First-principles data

Compound; Case; Functional; Remark; Result
aqueous-phase Si–O bond scission in the SiO2 model cluster Si(OH)F2-OSiH3 by H2O with the assistance of H2PO4⁻; explicit solvation by 3 further H2O, 1 mol dm⁻³ etchant, by an associative mechanism; LC-ωPBE-D3(BJ)/SMD//B3LYP-D4; this method missed its lab check; "G(reactant complex) − G(separated reactants) at 25 °C 4.0 kJ/mol; ΔG‡(TS1) vs. separated reactants (Si–O formation, 25 °C) 26.3 kJ/mol; ΔG of the first intermediate (adduct) vs. separated reactants at 25 °C 11.9 kJ/mol; Gibbs energy ΔG of transition state 2 (transfer of hydrogen) relative to the infinitely separated reactants at 25 °C 11.4 kJ/mol; ΔG(IM2) relative to isolated reactants (adduct, T = 25 °C) 6.2 kJ/mol; G(INT3, adduct) − G(separated reactants) at 25 °C 29.3 kJ/mol"
Si–Ge bond oxidation in Si(GeH3)(OH)2-GeH3 (SiGe cluster model) by aqueous H2SO5; 3 more explicit waters, c(etchant) = 1 mol/L, etchant preassembled, oxidation in one step; ωB97M-V/SMD//B3LYP-D4; this method missed its lab check; "G(reactant complex) − G(separated reactants) at 25 °C 11.5 kJ/mol; product-complex free energy at 25 °C, referenced to the free reactants -472.1 kJ/mol"
Si–Si bond rupture in aqueous medium with HF as the etching species (silicon represented by the cluster Si(SiH3)2F–SiH3); explicit solvation by 3 further H2O, 1 mol dm⁻³ etchant, by an associative mechanism; LC-ωPBE-D3(BJ)/SMD//B3LYP-D4; this method missed its lab check; "G(reactant complex) − G(separated reactants) at 25 °C 27.8 kJ/mol; ΔG_IM relative to the sum of the isolated reactants (adduct intermediate, T = 25 °C) 38.6 kJ/mol; product-complex free energy at 25 °C, referenced to the free reactants -58.8 kJ/mol"
germanium–fluorine bond rupture by water in [GeF4–F]⁻(aq); 3 additional explicit water molecules, pure water, associative mechanism; ωB97M-V/C-PCM//B3LYP-D4; this method missed its lab check; "G(reactant complex) − G(separated reactants) at 25 °C 27.9 kJ/mol; ΔG‡(TS1) vs. separated reactants (Ge–O formation, 25 °C) 31.7 kJ/mol; ΔG of the first intermediate (adduct) vs. separated reactants at 25 °C -22.7 kJ/mol; ΔG(IM2) relative to isolated reactants (adduct, T = 25 °C) 1.7 kJ/mol; G_rel of the 3rd TS (Ge–F bond scission with H transfer, T = 25 °C, zero at isolated reactants) 35.2 kJ/mol; product-complex free energy at 25 °C, referenced to the free reactants 0.8 kJ/mol"
the aqueous cleavage of the Ge-H bond of GeH(GeH3)(OH)-H (a cluster model of germanium) by OH⁻; 3 further explicit waters, etchant at 1 mol/L, associative path; PBE0-D3(BJ)/SMD//B3LYP-D4; this method missed its lab check; "G(reactant complex) − G(separated reactants) at 25 °C 12.0 kJ/mol; Gibbs energy of activation for TS1 measured from the separated reactants (Ge-O formation and H transfer, 25 °C) 41.0 kJ/mol; ΔG of the first intermediate (adduct) vs. separated reactants at 25 °C 35.6 kJ/mol; G_rel(TS2) at 25 °C (Ge–H bond rupture, isolated reactants = 0) 109.7 kJ/mol; Gibbs energy of the 2nd intermediate with respect to the infinitely separated reactants at 25 °C (bond ruptured, new group attached to the centre) 85.3 kJ/mol; relative Gibbs energy of the third transition state (hydrogen transfer, 25 °C, separated reactants = 0) 88.5 kJ/mol"
reaction of H3O⁺(aq) with the SiO2 model cluster SiF3-OSi(OH)2F that hydrolyzes the Si–O bond; explicit solvation by 3 further H2O, 1 mol dm⁻³ etchant, by an associative mechanism; ωB97M-V/C-PCM//B3LYP-D4; "this method missed its lab check; probably too high, as the hydronium must stay beside the bond"; "G(reactant complex) − G(separated reactants) at 25 °C 44.0 kJ/mol; Gibbs energy of activation for TS1 measured from the separated reactants (Si-O formation and H transfer, 25 °C) 64.6 kJ/mol; ΔG of the first intermediate (adduct) vs. separated reactants at 25 °C 54.5 kJ/mol; ΔG(separated reactants → TS2) at 25 °C with 2 H transfers in TS2 76.1 kJ/mol; ΔG(IM2) relative to isolated reactants (adduct, T = 25 °C) 79.1 kJ/mol; G(INT3, adduct) − G(separated reactants) at 25 °C 84.3 kJ/mol"
Si–O bond cleavage in Si(OH)F2-OSiH3 (a cluster model of SiO2) by aqueous F⁻ in the presence of NH4⁺; 3 additional explicit water molecules, 1 M preassociated etchant, associative pathway; ωB97M-V/C-PCM//B3LYP-D4; this method missed its lab check; "G(reactant complex) − G(separated reactants) at 25 °C 9.0 kJ/mol; ΔG‡(TS1) vs. separated reactants (Si–F formation, 25 °C) 17.4 kJ/mol; ΔG of the first intermediate (adduct) vs. separated reactants at 25 °C -12.9 kJ/mol; ΔG(separated reactants → transition state 2) for forming the Si–O bond at 25 °C 17.1 kJ/mol; ΔG(IM2) relative to isolated reactants (adduct, T = 25 °C) 11.0 kJ/mol; Gibbs free energy change at 25 °C from the separated reactants to the third transition state (3 H transfers) 55.3 kJ/mol"
the aqueous oxidation of the Ge-H bond of Ge(SiH3)2F-H (a cluster model of SiGe) by H2O2; 3 further explicit waters, etchant at 1 mol/L, multistep oxidation; ωB97M-V/C-PCM//B3LYP-D4; this method missed its lab check; "G(reactant complex) − G(separated reactants) at 25 °C 21.0 kJ/mol; G(TS1) − ΣG(isolated reactants) at 25 °C (Ge–O bond formation and 2 H transfers) 75.2 kJ/mol; ΔG_IM relative to the sum of the isolated reactants (adduct intermediate, T = 25 °C) 73.5 kJ/mol; product-complex free energy at 25 °C, referenced to the free reactants -352.7 kJ/mol"
the aqueous cleavage of the Si-N bond of SiF3-N(SiH3)2 (a cluster model of silicon nitride) by water (helped by NH4⁺); 3 further explicit waters, etchant at 1 mol/L, associative path; ωB97M-V/SMD//B3LYP-D4; this method missed its lab check; "G(reactant complex) − G(separated reactants) at 25 °C 30.5 kJ/mol; ΔG‡(TS1) vs. separated reactants (Si–O formation, 25 °C) 39.3 kJ/mol; ΔG of the first intermediate (adduct) vs. separated reactants at 25 °C 16.5 kJ/mol; ΔG(IM2) relative to isolated reactants (adduct, T = 25 °C) 13.1 kJ/mol; relative Gibbs energy of the third transition state (hydrogen transfer, 25 °C, separated reactants = 0) 39.9 kJ/mol; G(INT3, adduct) − G(separated reactants) at 25 °C 14.7 kJ/mol"
Ga–As bond oxidation in GaCl2(H2O)-AsH2 (GaAs cluster model) by aqueous Br2; 3 more waters included explicitly, 1 mol dm⁻³ etchant, oxidation proceeds stepwise; ωB97M-V/SMD//B3LYP-D4; "this method missed its lab check; includes the metal's uptake of water; the metal may hold too few waters"; "G(reactant complex) − G(separated reactants) at 25 °C 7.3 kJ/mol; Gibbs energy of the first transition state relative to the separated reactants (As-Br forms and Br-Br breaks, 25 °C) 9.4 kJ/mol; Gibbs energy of the first intermediate relative to the separated reactants (with the bond whole and no new group other than water on the metal after the oxidant has split, 25 °C) -117.1 kJ/mol; Gibbs energy of the second transition state relative to the separated reactants (As-O forms, As-Br breaks and H transfer, 25 °C) -9.5 kJ/mol; Gibbs energy of the second intermediate relative to the separated reactants (with the bond whole and no new group other than water on the metal after the oxidant has split, 25 °C) -122.3 kJ/mol; Gibbs energy of the third intermediate relative to the separated reactants (with the bond whole and no new group other than water on the metal after the oxidant has split, 25 °C) -126.6 kJ/mol"
Si–N bond cleavage by H3PO4 together with H3O⁺ in the silicon nitride cluster model Si(NH2)3-NH2 in aqueous solution; 3 additional explicit water molecules, 1 M preassociated etchant, associative pathway; LC-ωPBE-D3(BJ)/SMD//B3LYP-D4; this method missed its lab check; "G(reactant complex) − G(separated reactants) at 25 °C -59.6 kJ/mol; ΔG‡(TS1) vs. separated reactants (Si–O formation, 25 °C) -44.3 kJ/mol; ΔG of the first intermediate (adduct) vs. separated reactants at 25 °C -81.5 kJ/mol; ΔG(IM2) relative to isolated reactants (adduct, T = 25 °C) -69.3 kJ/mol; ΔG(separated reactants → TS2) at 25 °C with 4 H transfers in TS2 -68.6 kJ/mol; G(INT3, adduct) − G(separated reactants) at 25 °C -141.4 kJ/mol"
Ge–H bond cleavage in the germanium cluster model GeH(GeH3)2-H by OH⁻ in aqueous solution; explicit solvation by 6 extra waters, 1 molar etchant, direct channel, not via an adduct; LC-ωPBE-D3(BJ)/SMD//B3LYP-D4; this method missed its lab check; "G(reactant complex) − G(separated reactants) at 25 °C 28.2 kJ/mol; Gibbs energy with respect to the infinitely separated reactants of the intermediate with the bond cleaved and a new group attached to the centre at 25 °C 120.1 kJ/mol; Gibbs energy ΔG of transition state 2 (transfer of hydrogen) relative to the infinitely separated reactants at 25 °C 122.8 kJ/mol; product-complex free energy at 25 °C, referenced to the free reactants 26.3 kJ/mol"